Mn2STe (11-20) surface [R3m, no. 160], thickness t = 6.3 Å
functional: PBE
average nearest-neighbor distance ⟨dNN⟩: 2.441 Å
film thickness measured between the outermost atomic centers: 4.806 Å
shortest nearest-neighbor distance: 2.324 Å

HfRhGa [P-62m], (10-10) surface, 6.3 Å film
functional: PBE
average nearest-neighbor distance ⟨dNN⟩: 2.625 Å
film thickness measured between the outermost atomic centers: 4.523 Å
shortest nearest-neighbor distance: 2.551 Å

wurtzite InAs [P63mc], (11-20) surface, 4.3 Å film
functional: LDA
average nearest-neighbor distance ⟨dNN⟩: 2.551 Å
film thickness measured between the outermost atomic centers: 2.649 Å
shortest nearest-neighbor distance: 2.551 Å

delafossite AgInO2 [R-3m], (11-20) surface, 8.2 Å film
functional: PBEsol
average nearest-neighbor distance ⟨dNN⟩: 2.063 Å
film thickness measured between the outermost atomic centers: 6.582 Å
shortest nearest-neighbor distance: 2.028 Å

MoTe4W [Pmn21, no. 31], isolated sheet, 3-layer-thick film
functional: PBE+D3(BJ)
average nearest-neighbor distance ⟨dNN⟩: 2.741 Å
distance between the outermost atomic planes: 17.71 Å
average interlayer spacing: 6.782 Å

rock-salt TiC [Fm-3m], (110) surface, 6.1 Å film
functional: PBEsol
average nearest-neighbor distance ⟨dNN⟩: 2.023 Å
film thickness measured between the outermost atomic centers: 4.436 Å
shortest nearest-neighbor distance: 2.002 Å

lautite (AsCuS) [Pnma, no. 62], (010) facet, thickness t = 7.5 Å
functional: PBEsol
average nearest-neighbor distance ⟨dNN⟩: 2.237 Å
film thickness measured between the outermost atomic centers: 5.927 Å
shortest nearest-neighbor distance: 2.201 Å

RuNi [P4/mmm], (110) surface, 9.2 Å film
functional: PBE
average nearest-neighbor distance ⟨dNN⟩: 2.529 Å
film thickness measured between the outermost atomic centers: 7.199 Å
shortest nearest-neighbor distance: 2.503 Å

InN4ScY2 (100) surface [I4/mmm, no. 139], thickness t = 9.5 Å
functional: PBE
average nearest-neighbor distance ⟨dNN⟩: 2.272 Å
film thickness measured between the outermost atomic centers: 7.206 Å
shortest nearest-neighbor distance: 2.158 Å

zirconium titanate (100) surface [I-4m2, no. 119], thickness t = 3.9 Å
functional: LDA
average nearest-neighbor distance ⟨dNN⟩: 1.887 Å
film thickness measured between the outermost atomic centers: 3.145 Å
shortest nearest-neighbor distance: 1.777 Å

titanium dioxide-II (001) surface [Pbcn, no. 60], thickness t = 4.9 Å
functional: PBEsol
average nearest-neighbor distance ⟨dNN⟩: 1.802 Å
film thickness measured between the outermost atomic centers: 3.975 Å
shortest nearest-neighbor distance: 1.796 Å

AgLi2Pb (110) surface [F-43m, no. 216], thickness t = 4.7 Å
functional: PBEsol
average nearest-neighbor distance ⟨dNN⟩: 2.738 Å
film thickness measured between the outermost atomic centers: 2.690 Å
shortest nearest-neighbor distance: 2.707 Å

HfS5SeSnZr, isolated sheet
functional: PBEsol
average nearest-neighbor distance ⟨dNN⟩: 2.533 Å
distance between the outermost atomic planes: 3.117 Å
unit-cell edge length a: 3.635 Å
b-axis lattice constant: 19.07 Å
average nearest-neighbor distance around Se (CN = 3): 2.675 Å
average nearest-neighbor distance around S (CN = 3): 2.558 Å

MnP-type nickel monosilicide (100) surface, thickness t = 5.2 Å
functional: PBE
average nearest-neighbor distance ⟨dNN⟩: 2.287 Å
film thickness measured between the outermost atomic centers: 4.255 Å
shortest nearest-neighbor distance: 2.271 Å

Ge3SnTe4 (010) surface [Cm, no. 8], thickness t = 6.3 Å
functional: PBEsol
average nearest-neighbor distance ⟨dNN⟩: 2.711 Å
film thickness measured between the outermost atomic centers: 4.293 Å
shortest nearest-neighbor distance: 2.563 Å

Hf2Se6V [C2/m, no. 12], isolated sheet, 1 ML
functional: PBE+D3(BJ)
average nearest-neighbor distance ⟨dNN⟩: 2.591 Å
distance between the outermost atomic planes: 3.247 Å
unit-cell edge length a: 3.599 Å
b-axis lattice constant: 18.70 Å